Bi$_2$S$_2$Se (R$\bar{3}$m), -0.8% [1$\bar{1}$00] uniaxial strain | HSE06+D3(BJ) | lowest Γ-point phonon frequency excluding acoustic modes (imaginary reported as negative) 46.02 1/cm
LN-type SnZnO$_3$, +1% equibiaxial strain in (11$\bar{2}$0) | r²SCAN | lowest Γ-point phonon frequency excluding acoustic modes (imaginary reported as negative) 104.9 1/cm | mean electronic dielectric constant ε$_∞$ 4.362 | n$_∞$ (orientational average) 2.089
C40 CrSi2 (P6222) | PBEsol | lowest Γ-point phonon frequency excluding acoustic modes (imaginary reported as negative) 205.3 1/cm
Zn$_3$S$_2$Te (Imm2) | PET-OMAD-S (machine-learned potential) | lowest Γ-point phonon frequency excluding acoustic modes (imaginary reported as negative) 63.29 1/cm | average κ$_L$ at 300 K 15.02 W/mK | mean κ$_{lat}$ of the monoisotopic crystal at T = 300 K 16.29 W/mK
TlAgSe$_2$ (R$\bar{3}$m), biaxially strained by +2.4% in the (11$\bar{2}$0) plane, cell otherwise fixed | HSE06 (remark: doubtful: the cells may differ in a second way, such as a distortion that only some of them made, so their differences needn't come from the stated change) | lowest Γ-point phonon frequency excluding acoustic modes (imaginary reported as negative) 23.39 1/cm
NiLa$_2$P$_2$ (I4/mmm), biaxially strained by +3% in the (100) plane, cell otherwise fixed | r²SCAN | lowest Γ-point phonon frequency excluding acoustic modes (imaginary reported as negative) 63.14 1/cm
Al$_3$CuZn$_2$ (P$\bar{3}$m1) | HSE06 | lowest Γ-point phonon frequency excluding acoustic modes (imaginary reported as negative) 50.21 1/cm
HfPtNiZn (F-43m), +1% biaxial strain in the (111) plane | PET-OMat-S (machine-learned potential) | lowest Γ-point phonon frequency excluding acoustic modes (imaginary reported as negative) 87.60 1/cm
Zn$_2$HgS$_2$Te (P3m1) | PBEsol | lowest Γ-point phonon frequency excluding acoustic modes (imaginary reported as negative) 31.41 1/cm | average κ$_L$ at 300 K 2.490 W/mK | lattice thermal conductivity κ$_⊥$ (normal to c) at 300 K 2.834 W/mK | mean κ$_{lat}$ of the monoisotopic crystal at T = 300 K 2.527 W/mK
CuBa$_2$O$_2$F (R$\bar{3}$m), -1% equibiaxial strain in (0001) | r²SCAN | lowest Γ-point phonon frequency excluding acoustic modes (imaginary reported as negative) 47.52 1/cm | mean electronic dielectric constant ε$_∞$ 3.499 | n$_∞$ (orientational average) 1.871 | birefringence (n$_e$ − n$_o$) -0.140
FeTiBa$_2$O$_6$ (Fm$\bar{3}$m) | BEEF-vdW | lowest Γ-point phonon frequency excluding acoustic modes (imaginary reported as negative) -176.9 1/cm
PbCoFe$_2$ (F$\bar{4}$3m) | r²SCAN | lowest Γ-point phonon frequency excluding acoustic modes (imaginary reported as negative) 153.4 1/cm
CdSiS3 (R-3) | r2SCAN+D3(BJ)-ATM | lowest Γ-point phonon frequency excluding acoustic modes (imaginary reported as negative) 57.76 1/cm | mean electronic dielectric constant ε$_∞$ 7.664 | n$_∞$ (orientational average) 2.768
vacancy-ordered double perovskite SnCs$_2$Br$_6$ (Fm$\bar{3}$m) | r²SCAN | lowest Γ-point phonon frequency excluding acoustic modes (imaginary reported as negative) 32.63 1/cm | average κ$_L$ at 300 K 0.326 W/mK | mean κ$_{lat}$ of the monoisotopic crystal at T = 300 K 0.328 W/mK
CuAuY$_2$Ge$_2$ (P3m1) | PET-OMAD-S (machine-learned potential) | lowest Γ-point phonon frequency excluding acoustic modes (imaginary reported as negative) 81.68 1/cm
Ga$_4$In$_2$PAs$_5$ (Pmm2), -1.2% [001] uniaxial strain | HSE06 | lowest Γ-point phonon frequency excluding acoustic modes (imaginary reported as negative) 52.72 1/cm